CrHgRb₂F₆ (space group Fm3̄m) by WC -> N(E) within ~0.2 eV of EF 0.888 states/eV per atom, spin polarization near EF 71.95 %, largest atomic spin magnetic moment 1.790 μ_B
Cu₂NiAg (space group R3̄m) by LDA -> N(E) within ~0.2 eV of EF 0.540 states/eV per atom, average band velocity magnitude at EF 5.408 10⁵ m/s